ScGa4AlN6 (P3m1), neutral Sc-on-Ga antisite (site 1 of 4), 36-atom cell by SCAN+rVV10 → theoretical largest E_g near the Fermi energy 2.845 eV, theoretical gap between the highest occupied and lowest unoccupied levels 2.845 eV
strontium calcium hafnium oxide SrCaHf2O6 (#44) by CAM-B3LYP → theoretical largest E_g near the Fermi energy 8.935 eV, theoretical gap between the highest occupied and lowest unoccupied levels 8.935 eV
gold cobalt sulfide AuCoS2 (#13), Ag substitutional on Au, site fraction 1/8 by HISS+SOC → theoretical largest E_g near the Fermi energy 1.039 eV, theoretical gap between the highest occupied and lowest unoccupied levels 1.039 eV
β1-ThK2F6, Ba substitutional on K, site fraction 1/12 by r2SCAN+D3(BJ)-ATM → theoretical largest E_g near the Fermi energy 7.279 eV, theoretical gap between the highest occupied and lowest unoccupied levels 0.000 eV